DFT results

r2SCAN+rVV10 gives KCoO2 (P63/mmc) a mass density of 4.98 g/cc and an atomisation energy per atom of 4.39 eV per atom. In the lab, KCoO2 (tetragonal, P4/nmm) shows a density of 3.65 g/cm³ (powder, directly measured, not X-ray density).
r2SCAN+rVV10 predicts that rhombohedral Hg₂Sb₂Te₃ (R-3m, #166) has a mass density of 7.98 g/cc, an E_compound − E_competing phases of 48 meV atom⁻¹, an atomisation energy per atom of 2.16 eV per atom and a N(EF) of 0.14 per eV per atom.